HSE06 on r2SCAN+rVV10 geometries run on a proton bound to O at the 180° domain wall on (100) in tetragonal PbTiO3, with a and b clamped to SrTiO3, charge +1, defect at (0.5, 0.5, 0) of the non-polar parent's cell, one defect per 65 Å² of wall, wall moving held flat (remark: not checked against measurements; the path didn't fully converge; the true top may be higher; uncorrected for its images' field, which can attract the wall; may not be converged with the cell's length) finished: barrier for the wall to step through the defect (easier direction) = 0.213 eV, barrier for the wall to step through the defect (harder direction) = 0.215 eV, highest overall climb for the wall to pass the defect (easier direction) = 0.593 eV, highest overall climb for the wall to pass the defect (harder direction) = 0.595 eV
r2SCAN-D4/SMD//B3LYP-D4 with no outer waters run on [In(H2O)6]³⁺ + NH3 ⇌ [In(NH3)(H2O)5]³⁺ + H2O in water (remark: the same calculation in ωB97M-V/SMD missed its lab check; the method's mean absolute error on like measurements is 8.8 log units) finished: log10 of the binding constant at 25 °C = 9.0
DD-PBE0 on HSE06 geometries run on alpha-Al2O3 [R-3c], chlorine atom occupying an oxygen lattice site complexed with a missing aluminum atom (ClO–VAl), charge -1, spin 1/2, about C1 symmetry, nucleus: Al with 6 O at 1.85 to 1.97 Å, 3.01 Å from the atom with the most spin (remark: the isotropic part lacks core polarization) finished: isotropic ²⁷Al hyperfine coupling a = -2.31 MHz, axial ²⁷Al hyperfine coupling b (A∥ = a + 2b) = 0.70 MHz
r2SCAN + T-matrix and Boltzmann transport run on cubic GaP, P vacancy, defect charge +3, carrier-phonon scattering not included (remark: this method missed its lab check on dopants that give free carriers; the defect's scattering is probably a little low; a lower structure may have been missed; this charge state may not be the stable one) finished: threshold defect concentration (lowering the lattice thermal conductivity at 300 K by 10%) = 1.1e+18 cm⁻³, threshold defect concentration (lowering the lattice thermal conductivity at 300 K by 50%) = 1.8e+19 cm⁻³
ωB97M-V//ωB97X-D3(BJ) run on the gas-phase dissociation AsO⁺ → As⁺ + O (remark: not checked against measurements; an atom's spin-orbit lowering may be too small) finished: dissociation energy at 0 K = 6.14 eV
transition-state theory on r2SCAN+rVV10 run on non-crystalline SiO2 of normal mass density from a bond-switching simulation, one N2 molecule, at the migration bottleneck of one glass model, inside a ring with 10 Si and 10 O members, centred 2.62 Å from the nearest atom before gas insertion, tightest contact 2.61 Å from guest N to host O (remark: this method missed its lab check on average over such films; the glass is a bond-switching model; uncertain by an order of magnitude or more; this model of silica is too open, and so too permeable) finished: log10 of the permeability in mol/(m s Pa) (that cell's, dilute gas, 25 °C) = -20.0, log10 of the permeability in mol/(m s Pa) (that cell's, dilute gas, 200 °C) = -18.1, log10 of the permeability in mol/(m s Pa) (that cell's, dilute gas, 400 °C) = -17.0, log10 of the permeability in mol/(m s Pa) (that cell's, dilute gas, 900 °C) = -15.8
RPBE//rev-vdW-DF2 run on surface reaction HCN_ads → CH_ads + N_ads on single-crystal Ir(111) finished: activation barrier from the adsorbed reactant = 0.91 eV, energy of the transition state relative to the gas-phase reactant = 0.23 eV
DFT-LDA run on rutile cell of 8 TiO2 formula units with 2 Ti replaced with Y and 1 O atom removed, stress-free Imm2 phase, lowest-energy configuration sampled, parent rutile axes ordered a ≤ b (remark: not checked against measurements; undoped rutile TiO2 comes out much too soft; includes local shifts around the defects) finished: mean polar displacement of Ti along a = 0.076 Å, mean polar displacement of Ti along b = 0.076 Å, mean polar displacement of Ti along c = 0.000 Å, ionic polarization from formal charges = 9.7 μC/cm²
rev-vdW-DF2 run on B in place of one Zr atom 1.1 Å below the Si-terminated ZrSi2(021) surface, axes c < a < b, B relaxes off the site (remark: this method missed its lab check on pure metals; metastable, as a structure with a displaced host atom lies over 1 eV lower; reference state: a host atom moved far off its site; reference state: metastable, as the impurity lies lower away from the site) finished: segregation energy (from the like site 4.6 Å deep, negative if this site is favored) = -1.02 eV
rev-vdW-DF2 run on O/Mo5Si3(110) adlayer system with atomic O on the Si termination, simulation cell of 1.01 nm² in the surface plane (remark: not checked against measurements; the surface itself rearranges) finished: mean formation energy per adsorbate (19.9 per nm², against O2(g)) = -3.39 eV
PBEsol on HSE06 geometries run on wurtzite GaN, germanium atom occupying a gallium lattice site complexed with a missing gallium atom (GeGa–VGa), charge -1, spin 1/2, about Cs symmetry, nucleus: Ga with 4 N at 1.95 to 1.96 Å, 2.94 Å from the atom with the most spin finished: quadrupole coupling eQVzz/h of ⁶⁹Ga = 4.55 MHz, net spin on the atom (in its Voronoi cell) = -0.001 electrons
DD-PBE0 on HSE06 geometries run on beta-Ga2O3 [C2/m], germanium atom occupying a gallium lattice site complexed with a missing gallium atom (GeGa–VGa), -1 charge state, S = 1/2, on a 4-fold coordinated Ga site (mean Ga–O distance 1.84 Å) and a 4-fold one (mean Ga–O distance 1.84 Å), near-Cs symmetry (remark: this charge is never the stable one) finished: net spin on all the Ga atoms = -0.01 electrons, net spin on all the Ge atoms = 0.00 electrons, net spin on all the O atoms = 1.02 electrons